Computed values

r2SCAN+rVV10 predicts that a surface Si atom (bonded to 3 O, and to O of the adsorbate; 2.1 Å below the adsorbate-free surface's top heavy atom) beside reacted CO2 (turned into C2H3O2 (with CH3 from the slab, on Si)) on amorphous SiO2 with 4.1 Si-CH3 per nm² (coverage 0.69 per nm²) (remark: one small patch, and a learned potential made the glass; other products may be lower) has a length of the shortest silicon–oxygen bond of 1.59 Å, a maximum Si–O bond length of 1.64 Å and a bond length between surface Si and adsorbate O of 1.65 Å.